{"compound": "C (carbon)", "space_group": "Fd-3m", "system": "S-S pair (S_C–S_C), charge +1, spin 1/2, about C2h symmetry, nucleus: C with 3 C at 1.47 to 1.55 Å and 1 S at 1.67 Å, 1.67 Å from the atom with the most spin, mean of 2 alike", "method": "r²SCAN on HSE06 geometries", "remark": "in a test radical the isotropic part was over 25% off the all-electron value", "isotropic ¹³C hyperfine coupling a [MHz]": -5.89, "axial ¹³C hyperfine coupling b (A∥ = a + 2b) [MHz]": -0.99}
{"compound": "4H-SiC", "space_group": "P63mc", "system": "C on Si's site next to O on C's site, 4H polytype, charge +1, spin 1/2, on the hexagonal site of C and the quasi-cubic site of Si, about Cs symmetry, nucleus: C with 3 C at 1.56 to 1.57 Å, part of the defect and with the most spin", "method": "DD-PBE0 on HSE06 geometries", "isotropic ¹³C hyperfine coupling a [MHz]": 91.8, "axial ¹³C hyperfine coupling b (A∥ = a + 2b) [MHz]": 58.8, "net spin on the atom (in its Voronoi cell) [electrons]": 0.552}